DFT results

BaSr2AlO4F (space group I4/mcm), electrons; r2SCAN with spin–orbit coupling; Seebeck coefficient at 900 K and a carrier concentration of 1e+18 cm⁻³: -714 μV/K; Seebeck coefficient at 900 K and a carrier concentration of 1e+19 cm⁻³: -516 μV/K; Seebeck coefficient at 900 K and a carrier concentration of 1e+20 cm⁻³: -319 μV/K; Seebeck coefficient at 900 K and a carrier concentration of 1e+21 cm⁻³: -132 μV/K
NbS3-I (space group P-1), at 300 K; r2SCAN+rVV10; median heat-carrier speed in the least thermally conductive direction: 1.5 km s⁻¹; κ-weighted median phonon lifetime for transport along the least conductive direction: 67 ps
theta-aluminum oxide, at 300 K; r2SCAN meta-GGA; lattice thermal conductivity: 38 W m⁻¹ K⁻¹; isotopically pure lattice thermal conductivity: 38 W m⁻¹ K⁻¹; lattice thermal conductivity at a grain size of 100 nm: 22 W m⁻¹ K⁻¹; lattice contribution to the thermal diffusivity: 14 mm²/s; isochoric volumetric heat capacity: 2.81 MJ/(m³ K); heat-capacity-weighted phonon–phonon linewidth in per cent of frequency: 0.70; vs experiment: Al2O3 (R-3c): thermal conductivity = 0.29 W/(cm K) (ceramic, sintered)
Ag2BiAlS4 (space group Pmn21, no. 31); r2SCAN meta-GGA; mean LO phonon frequency ωLO: 30 meV
cotunnite (lead(II) chloride) (space group Pnma, no. 62), valence-band holes; r2SCAN with spin–orbit coupling; Seebeck coefficient at 900 K and a carrier concentration of 1e+18 cm⁻³: 844 μV/K; Seebeck coefficient at 900 K and a carrier concentration of 1e+19 cm⁻³: 645 μV/K; Seebeck coefficient at 900 K and a carrier concentration of 1e+20 cm⁻³: 447 μV/K; Seebeck coefficient at 900 K and a carrier concentration of 1e+21 cm⁻³: 253 μV/K
CuAl2-type Ta2Ni (space group I4/mcm); PBEsol with spin–orbit coupling; phonon energy ħω below which 50% of the resistivity ρ(77 K) arises: 13 meV
BaCu2SnSeS3 (space group P1, no. 1); r2SCAN with spin–orbit coupling (remark: The undoped crystal's own electrons and holes change the coefficient by 10 μV/K or more up to 10¹⁸ per cm³ at 900 K, and the second set's often at heavier doping and lower temperature too. Those values hang on the gap, and on giving electrons and holes the same relaxation time. r2SCAN usually makes a gap too narrow. HSE06 gives these bands a gap of 1.97 eV); undoped Seebeck coefficient α at 600 K (scattering rate ∝ DOS): -953 μV/K; undoped Seebeck coefficient α at 900 K (scattering rate ∝ DOS): -628 μV/K
L10 CoPt; DFT (PBEsol); electrical resistivity at 300 K: 3.9 μΩ cm; vs experiment: CoPt (ordered face-centred tetragonal, P4/mmm): resistivity = 27 μΩ cm (slowly cooled, 23 wt% Co, approximate value)
copper zinc silicon selenide (Cu2ZnSiSe4) (space group I-42m, no. 121); r2SCAN meta-GGA; Cu-projected mean phonon frequency: 123 cm-1; Zn-projected mean phonon frequency: 136 cm-1; Si-projected mean phonon frequency: 345 cm-1; Se-projected mean phonon frequency: 164 cm-1
G-La2Si2O7 (space group P21/c), at 300 K; r2SCAN meta-GGA; lattice thermal conductivity: 1.4 W m⁻¹ K⁻¹; isotopically pure lattice thermal conductivity: 1.4 W m⁻¹ K⁻¹; lattice thermal conductivity at a grain size of 100 nm: 1.2 W m⁻¹ K⁻¹; lattice contribution to the thermal diffusivity: 0.71 mm²/s; isochoric volumetric heat capacity: 2.03 MJ/(m³ K); heat-capacity-weighted phonon–phonon linewidth in per cent of frequency: 3.1
chalcopyrite CuBSe2; r2SCAN meta-GGA; sum of the 0 K compliance matrix elements S11 and S12: 7.27 1/TPa; elastic compliance constant s13 at T = 0 K: -3.86 1/TPa; elastic compliance constant s33 at T = 0 K: 11.4 1/TPa
rhombohedral antimony triselenide; r2SCAN+rVV10; % change in a per 1% change in cell volume: 0.15; percent expansion of the c axis for 1% volume expansion: 0.70